When an F atom (bonded to H, and to Mo of the surface) of intact adsorbed HF on bare Mo(110) (coverage 0.89 per nm²) is calculated with r2SCAN+rVV10 (remark: at best metastable, as a reacted form is lower), the fluorine–hydrogen bond length is 0.96 Å, the distance from adsorbate F to the bonded surface Mo atom is 2.40 Å and the height h above the top non-H atom of the adsorbate-free slab is 2.4 Å.
When gaseous CoCp(C2H4)2⁺ (doublet, cation of: (cyclopentadienyl)bis(ethylene)cobalt) is calculated with ωB97X-D3(BJ), the charge on the Co atom from Hirshfeld population analysis (HPA) is 0.20 e, the cyclopentadienyl Hirshfeld charge q(Cp) is 0.31 e, the least positive Hirshfeld charge on one ethylene ligand is 0.23 e, the most positive Hirshfeld charge on one ethylene ligand is 0.26 e, the Hirshfeld spin density on Co is 1.03 and the Hirshfeld spin population on the Cp ligand is -0.05.
When a Zn atom (bonded to 3 O and 1 H; to 4 O without the defect; 1.87 Å from the defect) at an O vacancy holding two H (charge +2; as one H on metal and a hydroxyl; the missing O was bonded to 1 Ga and 3 Zn; nearest metals Ga at 1.9 Å, Zn at 1.9 Å, Zn at 2.1 Å, Zn at 2.8 Å and Zn at 3.3 Å) in amorphous Ga-Zn oxide (Ga:Zn = 1:2) is calculated with LAK on r2SCAN geometries (remark: such values missed their lab check; a learned potential made the glass), the electric quadrupole interaction constant C_Q(⁶⁷Zn) is 42.2 MHz.
When RuCl2(CO)3 adsorbed on Ru(0001) with an H precoverage of 9.8 nm⁻² (periodic surface cell of 1.02 square nanometres) is calculated with optB88-vdW//rev-vdW-DF2 (remark: the same calculation in rev-vdW-DF2 missed its lab check on clean surfaces), the binding energy to the surface (negative if bound) is -3.57 eV.
When adsorbed ZrCl4 on a fluorinated wz-ZnO (10-10) surface carrying 11.9 F atoms per nm² (adsorbed without dissociation, 0.75/nm²) is calculated with RPBE-D3//r2SCAN+rVV10 (remark: not checked against measurements; the surface is metastable, as it has a lower form; at best metastable, as a reacted form is lower in r2SCAN+rVV10; a bond of the surface opens), the ΔE_ads (negative means binding) is -0.75 eV.
We ran RPBE//rev-vdW-DF2 on AlH2(N(CH3)3)* → AlH2* + N(CH3)3* on the W(110) surface and found that its energy barrier for the surface reaction from the adsorbed initial state is 1.16 eV.
When a Zn atom (bonded to 5 O at 2.00 to 2.17 Å) in amorphous 1:1:2 indium-gallium-zinc oxide (defect-free, melt-quenched sample 2) is calculated with r²SCAN (remark: such values missed their lab check; a learned potential made the glass), the electric quadrupole interaction constant C_Q(⁶⁷Zn) is 21.6 MHz and the asymmetry parameter of the nuclear quadrupole interaction is 0.44.
When a Zn atom (neighbours O at 1.95, 1.99 and 2.05 Å; nearest metal Ga at 2.67 Å; 1.63 Å from the defect) with the most spin in its sphere at an O vacancy (charge +1; the missing O was bonded to 1 Ga and 2 Zn; nearest metals Ga at 1.6 Å, Zn at 1.6 Å, Zn at 2.5 Å, Ga at 3.3 Å and Ga at 3.3 Å) in amorphous Ga-Zn mixed oxide with a molar Ga-to-Zn ratio of 1:1 is calculated with r²SCAN (remark: not checked against measurements; a learned potential made the glass; the isotropic part lacks core polarization; this form is never the stable one in HSE06), the A_iso(⁶⁷Zn) is 379 MHz, the principal ⁶⁷Zn HFCC (smallest in magnitude) is 367 MHz, the principal value of A(⁶⁷Zn) with the second-largest magnitude is 369 MHz and the principal ⁶⁷Zn HFCC (largest in magnitude) is 402 MHz.
We ran r²SCAN on an interlayer of nitrogen (11.5 atoms/nm²) sandwiched between the Al-terminated and Al2-terminated (110) surfaces of θ-phase CuAl2 (layers listed bottom to top, close-packed directions aligned) (remark: an idealized interface) and found that its mean net atomic charge of interlayer N (Bader analysis) is -2.47 e, its nearest-neighbour N–Al spacing (minimum) is 1.88 Å and its nearest-neighbour N–Cu spacing (minimum) is 2.02 Å.
When the aqueous cleavage of the Si-O bond of Si(OH)3-OSiH3 (a cluster model of SiO2) by HF (no further explicit waters, etchant at 1 mol/L, associative path) is calculated with LC-ωPBE-D3(BJ)/SMD//B3LYP-D4 (remark: this method missed its lab check; the change with temperature is unreliable), the log10(k_Eyring/s⁻¹) per bond at 80 °C with 1 mol/L etchant is -2.7.
We ran transition-state theory on ωB97M-V//PBE0-D3(BJ) with Lindemann falloff on the gas-phase reaction BH2I → BI + H2 (remark: this method missed its lab check on main-group rates) and found that its log₁₀ of the unimolecular rate constant k_uni (s⁻¹) at 300 °C in 100 Pa of N2 is -21.5.
When TiN (Fm-3m, cubic) ([111] tensile deformation with full transverse and shear relaxation) is calculated with r²SCAN, the true stress in tension at 1% strain is 4.57 GPa, the true stress in tension at 2.5% strain is 11.3 GPa, the true stress in tension at 5% strain is 22.1 GPa, the true stress in tension at 7.5% strain is 32.5 GPa, the true stress in tension at 10% strain is 42.5 GPa and the true stress in tension at 12.5% strain is 52.0 GPa.